Simulation summary

Fe-Co-Rh compound Fe$_2$Co$_8$Rh in #12 / DFT-r2SCAN / V$_{zz}$(Fe) 1.00 ×10²¹ V/m² / asymmetry parameter η of the Fe EFG tensor 0.42 / V$_{zz}$(Rh) -1.37 ×10²¹ V/m² / asymmetry parameter η of the Rh EFG tensor 0.69